{"formula": "Ca2HfPbO6", "sg": "P21/c", "case": "(010) surface, 8.7 Å film", "xc": "PBEsol", "surface energy per unit area [J/m^2]": 1.22}
{"formula": "monoclinic Ni6RhZr2(001) surface", "sg": "C2/m, No. 12", "case": "film thickness 6.0 Å", "xc": "r2SCAN", "electronic density of states near the Fermi level (within about 0.2 eV) [states/eV per atom]": 1.500}
{"formula": "orthorhombic Hf3Ni6Pt6Ti", "sg": "Fmm2, No. 42", "xc": "r2SCAN", "mean atomic volume [A^3/atom]": 14.1}
{"formula": "tetragonal GeRu3Si2", "sg": "P4/mmm, No. 123", "case": "neutral Ru-site vacancy (14-fold site), 24-atom supercell, elemental reference states", "xc": "PBEsol", "formation energy E_f [eV]": 2.02}
{"formula": "cubic CrF6La", "sg": "Fm-3m, No. 225", "case": "Cl-on-F substitution, 1 of 24 replaced", "xc": "HSE06", "theoretical widest gap in the density of states around E_F [eV]": 5.338, "theoretical highest occupied to lowest unoccupied eigenvalue gap [eV]": 5.338, "total spin magnetic moment of the cell [μB]": 12, "largest atomic spin magnetic moment [μB]": 2.572}
{"formula": "layered perovskite O4Sr2Ti", "case": "Er-on-Sr substitution, 1 of 10 replaced", "xc": "PBEsol", "remark": "doubtful", "total spin magnetic moment of the cell [μB]": 2.61, "largest atomic spin magnetic moment [μB]": 2.554}
{"formula": "trigonal C2HfSb2Sc3", "sg": "P3m1, No. 156", "case": "Ti-on-Sc substitution (site 2 of 3), 1 of 12 replaced", "xc": "r2SCAN", "electronic density of states near the Fermi level (within about 0.4 eV) [states/eV per atom]": 0.450}
{"formula": "tetragonal AlNaSe2", "sg": "I-42d, No. 122", "xc": "rev-vdW-DF2", "directionally averaged hole effective mass (harmonic mean) [m₀]": 0.582}
{"formula": "tetragonal BeS5Zn4(100) surface", "sg": "I-4m2, No. 119", "case": "film thickness 3.7 Å", "xc": "mBEEF", "remark": "doubtful: it includes the strain energy of another functional's geometry", "surface energy per unit area [J/m^2]": 0.34}
{"formula": "RhCu4Al5", "sg": "P4/m", "case": "(110) surface, 18.6 Å film", "xc": "r2SCAN", "electronic density of states near the Fermi level (within about 0.2 eV) [states/eV per atom]": 0.267}
{"formula": "orthorhombic Al2CuPd6(001) surface", "sg": "Fmmm, No. 69", "case": "film thickness 18.2 Å", "xc": "r2SCAN+D3(BJ)", "theoretical E_g [eV]": 0.00}
{"formula": "orthorhombic Cs2H2Pd(001) surface", "sg": "Pnnm, No. 58", "case": "film thickness 13.6 Å", "xc": "r2SCAN", "IP [eV]": 2.93}
{"formula": "MgZn2Se2Te", "sg": "Imm2", "case": "(100) surface, 6.2 Å film", "xc": "LDA", "remark": "doubtful: it includes the strain energy of another functional's geometry", "surface energy per unit area [J/m^2]": 0.52}
{"formula": "trigonal GePdPt(11-20) surface", "sg": "P3m1, No. 156", "case": "film thickness 8.1 Å", "xc": "r2SCAN", "average nearest-neighbour interatomic distance [Å]": 2.454, "slab thickness between the outermost nuclei [Å]": 6.104, "shortest interatomic distance d_min [Å]": 2.419}
{"formula": "tetragonal Cd2OSe", "sg": "I-42d, No. 122", "xc": "r2SCAN", "cell length a [Å]": 5.610, "cell parameter along the c axis [Å]": 10.96}
{"formula": "trigonal AsIn6N5", "sg": "P31m, No. 157", "case": "neutral As on the In site (site 2 of 3), 36-atom supercell, elemental reference states", "xc": "HSE06", "formation energy E_f [eV]": 2.40}
{"formula": "benitoite-type BaO9Si4", "case": "Li-on-Si substitution (6-fold site), 1 of 8 replaced", "xc": "TASK", "total spin magnetic moment of the cell [μB]": 2.998, "largest atomic spin magnetic moment [μB]": 0.360}
{"formula": "rhombohedral CoLa2Si", "sg": "R3m, No. 160", "case": "neutral Si-site vacancy, 28-atom supercell, elemental reference states", "xc": "PBEsol", "formation energy E_f [eV]": 2.81}
{"formula": "SrIrGe2", "sg": "C2/c", "case": "Na substituting for Sr, 1 in 8", "xc": "HISS", "electronic density of states near the Fermi level (within about 0.4 eV) [states/eV per atom]": 0.354}
{"formula": "rhombohedral As2Cs3Na3", "sg": "R-3m, No. 166", "xc": "SevenNet-l3i5 (machine-learned potential)", "bulk modulus K [GPa]": 12}
{"formula": "BaLu2O4", "sg": "I41/amd", "case": "S substituting for O, 1 in 16", "xc": "r2SCAN+D3(BJ)", "remark": "doubtful: it includes the strain energy of another functional's geometry", "substitution energy [eV]": 2.31}
{"formula": "rhombohedral Au6Ba2PdSi(11-20) surface", "sg": "R-3m, No. 166", "case": "film thickness 9.9 Å", "xc": "PBEsol", "electronic density of states near the Fermi level (within about 0.2 eV) [states/eV per atom]": 0.276}
{"formula": "PdIn", "sg": "C2/m", "case": "(100) surface, 17.7 Å film", "xc": "PBEsol", "electronic density of states near the Fermi level (within about 0.2 eV) [states/eV per atom]": 0.451}
{"formula": "orthorhombic CrIr5(010) surface", "sg": "Cmmm, No. 65", "case": "film thickness 5.7 Å", "xc": "HSE06", "electronic density of states near the Fermi level (within about 0.2 eV) [states/eV per atom]": 0.678, "degree of spin polarisation around E_F [%]": 22.58, "largest atomic spin magnetic moment [μB]": 2.789}
{"formula": "Ba3Al2GeSi", "sg": "Imm2", "case": "(100) surface, 10.7 Å film", "xc": "PBEsol", "electronic density of states near the Fermi level (within about 0.2 eV) [states/eV per atom]": 0.960}
{"formula": "YZr2Ga", "sg": "Cmcm", "case": "(110) surface, 4.2 Å film", "xc": "r2SCAN", "average nearest-neighbour interatomic distance [Å]": 2.807, "slab thickness between the outermost nuclei [Å]": 3.394, "shortest interatomic distance d_min [Å]": 2.678}
{"formula": "monoclinic Co5Ni2Pt", "sg": "Cm, No. 8", "xc": "r2SCAN", "total magnetic moment per atom [μB per atom]": 1.40}
{"formula": "rhombohedral CsS2Sc(11-20) surface", "sg": "R3m, No. 160", "case": "film thickness 17.2 Å", "xc": "r2SCAN", "surface energy per unit area [J/m^2]": 0.40}
{"formula": "orthorhombic Al2Fe3(010) surface", "sg": "Fdd2, No. 43", "case": "film thickness 12.3 Å", "xc": "HSE06", "theoretical E_g [eV]": 0.00}
{"formula": "B2 TiRu", "sg": "Pm-3m", "case": "Hf substituting for Ru, 1 in 16", "xc": "SevenNet-l3i5 (machine-learned potential)", "substitution energy [eV]": 2.12}
{"formula": "Co5Ni7B4", "sg": "P1", "xc": "PET-OMat-S (machine-learned potential)", "remark": "doubtful: the cells may differ in a second way, such as a distortion that only some of them made, so their differences needn't come from the stated change", "mixing energy relative to Ni3B and Co3B in the I-42m structure [meV atom⁻¹]": 35.64}
{"formula": "Ti3Pd2Al2", "sg": "R-3m", "case": "neutral Al vacancy, 28-atom cell", "xc": "PBEsol", "electronic density of states near the Fermi level (within about 0.4 eV) [states/eV per atom]": 0.898, "degree of spin polarisation around E_F [%]": 0.70, "total spin magnetic moment of the cell [μB]": 0.522, "largest atomic spin magnetic moment [μB]": 0.339}